{"formula": "rutile GeO2(100) slab", "xc": "r2SCAN meta-GGA", "E_vac − E_VBM [eV]": 8.71}
{"formula": "Al4(P2S6)3(001) slab", "sg": "C2", "xc": "r2SCAN+rVV10", "E_vac − E_VBM [eV]": 6.48}
{"formula": "SrBe2N2(001) slab", "sg": "I4/mcm", "xc": "r2SCAN meta-GGA", "E_vac − E_VBM [eV]": 1.39}
{"formula": "stillwellite-type BaBAsO5(10-10) slab", "xc": "r2SCAN meta-GGA", "E_vac − E_VBM [eV]": 7.00}
{"formula": "BaCaGdBiO6(-112) slab", "sg": "P-1", "xc": "r2SCAN meta-GGA", "E_vac − E_VBM [eV]": 5.64}
{"formula": "TeSe(10-10) slab", "sg": "P3121", "xc": "r2SCAN+rVV10", "E_vac − E_VBM [eV]": 5.14}
{"formula": "Ag2CdSnSe2S2", "sg": "C2", "case": "(100) surface", "xc": "r2SCAN meta-GGA", "E_vac − E_VBM [eV]": 5.43}
{"formula": "CsMoO2F3(011) slab", "sg": "Imma", "xc": "r2SCAN+rVV10", "E_vac − E_VBM [eV]": 6.89}
{"formula": "Hf2TiO6(13-1) slab", "sg": "P21/c", "xc": "r2SCAN meta-GGA", "E_vac − E_VBM [eV]": 6.87}
{"formula": "La6UO12(0001) slab", "sg": "R-3", "xc": "r2SCAN+rVV10", "E_vac − E_VBM [eV]": 5.48}
{"formula": "Ag2FeSnSe4(010) slab", "sg": "Pmn21", "xc": "r2SCAN meta-GGA", "E_vac − E_VBM [eV]": 5.07}
{"formula": "ordered Ta0.5Nb0.5S2(100) slab", "sg": "Pmmn", "xc": "r2SCAN+D4", "E_vac − E_VBM [eV]": 6.19}
{"formula": "CsAgCO3", "sg": "Ibca", "case": "(001) surface", "xc": "r2SCAN meta-GGA", "E_vac − E_VBM [eV]": 3.96}
{"formula": "CsSbTe2", "sg": "R-3m", "case": "(10-14) surface", "xc": "r2SCAN+rVV10", "E_vac − E_VBM [eV]": 4.12}
{"formula": "HgZn2Te3(010) slab", "sg": "Cc", "xc": "r2SCAN meta-GGA", "E_vac − E_VBM [eV]": 5.31}
{"formula": "Ti13O22", "sg": "Cmce", "case": "(111) surface", "xc": "r2SCAN meta-GGA", "E_vac − E_VBM [eV]": 4.02}
{"formula": "Sr4HfO6(11-20) slab", "sg": "R-3c", "xc": "r2SCAN meta-GGA", "E_vac − E_VBM [eV]": 4.08}
{"formula": "BaMn(AsO4)2(11-2) slab", "sg": "C2/m", "xc": "r2SCAN+U", "E_vac − E_VBM [eV]": 7.69}
{"formula": "Sr2CuO2Cl(10-14) slab", "sg": "R-3m", "xc": "r2SCAN+rVV10", "E_vac − E_VBM [eV]": 3.70}
{"formula": "PbLa2Br2(0001) slab", "sg": "P-3m1", "xc": "r2SCAN+rVV10", "E_vac − E_VBM [eV]": 4.27}
{"formula": "CuIn2AsS2(001) slab", "sg": "I-4m2", "xc": "r2SCAN meta-GGA", "E_vac − E_VBM [eV]": 5.27}
{"formula": "Y2Se3", "sg": "Fddd", "case": "(010) surface", "xc": "r2SCAN meta-GGA", "E_vac − E_VBM [eV]": 5.45}
{"formula": "Na2NbI6", "sg": "R-3", "case": "(0001) surface", "xc": "r2SCAN+rVV10", "E_vac − E_VBM [eV]": 5.69}
{"formula": "MgScAlO4(001) slab", "sg": "P2/m", "xc": "r2SCAN meta-GGA", "E_vac − E_VBM [eV]": 6.92}